r2SCAN ΔSCF on r2SCAN+rVV10 geometries gives a Sn atom (in C6H18N3Sn; bonded to 3 N, and to 2 O of the surface) of the adsorbed product of the step O-H* + Sn(NMe2)4 → O-Sn(NMe2)3* + HNMe2 on hydroxylated ZnO(10-10) surface of wurtzite with 3.0 terminal OH, 3.0 bridging OH and 3.0 H<sub>2</sub>O molecules per nm² (θ = 0.75 nm⁻²) (remark: its lab check passed, but had no case like this; its calibration, in a metal, may not carry over; the product may have lower forms) a Sn 3d5/2 core-level binding energy (CLBE, from the surface's pre-adsorption vacuum level, aligned to one measured peak) of 491.02 eV.